DFT results

Q: What does r2SCAN meta-GGA give for La3Ni2Ga2 (Pbcm)?
A: The closest Ni–Ga contact distance is 2.51 Å, the closest La–Ni contact distance is 2.76 Å and the closest La–Ga contact distance is 3.04 Å.

Q: What does r2SCAN+rVV10 give for RbCmCl4 (P-1)?
A: The electron DOS mass mde is 28 m₀, the effective DOS Nc (T = 300 K) is 3.6e+21 per cm³, the energy separation to the next conduction band of the same spin is 0.04 eV, the valence-band hole effective mass is 5.8 m₀, the valence band DOS mass is 7.3 m₀ and the effective density of states for holes at T = 300 K is 5e+20 per cm³.